We ran DFT (PBEsol) on the cementite-type Cr₃C (001) surface (8.9 Å thick) and found that its surface energy is 3.3 J/m².

We ran HSE06 hybrid DFT on the (110) surface of TaCoAl2 [P4/mmm] (6.0 Å film) (remark: doubtful) and found that its spin polarisation near the Fermi level is -20.24 %.

When the Mg₂AuAg (110) surface [Fm3̄m] (6.9 Å thick) is calculated with TM (remark: doubtful: it includes the strain energy of another functional's geometry), the surface energy is 1.1 J/m².

We ran r2SCAN meta-GGA on BaSrSi [F-43m] and found that its volume is 40 Å³ per atom.

When a Co-on-Ni substitution (site 1 of 2) in HfMoNi₆ [P6̄m2] (1 out of 18) is calculated with HSE06 hybrid DFT, the substitution energy is 0.9 eV.

We ran OFR2 on Na3SeH [Pm-3m] and found that its volume is 18 Å³ per atom.

When the (001) surface of Ti3Ni [Cmcm] (4.1 Å film) is calculated with vdW-DF2, the work function is 4.1 eV.

When the Ta₂RuPt (100) surface [I4/mmm] (6.1 Å thick) is calculated with HISS+SOC, the work function is 4.8 eV.

We ran HSE12s on the Nb₂Cu₃Al (101̄0) surface [P6₃/mmc] (12.8 Å thick) and found that its work function is 3.7 eV.

We ran r2SCAN meta-GGA on the Nb₄CrN₅ (001) surface [I4/m] (8.6 Å thick) and found that its surface energy is 1.4 J/m².

We ran HSE12s on Hf6C3O2 [C2/m] and found that its density of states within about 0.4 eV of the Fermi level is 0.238 states/eV per atom.

We ran r²SCAN+rVV10 on the Ni₂Si (101̄0) surface [P6̄2m] (11.1 Å thick) (remark: doubtful: it includes the strain energy of another functional's geometry) and found that its surface energy is 2.6 J/m².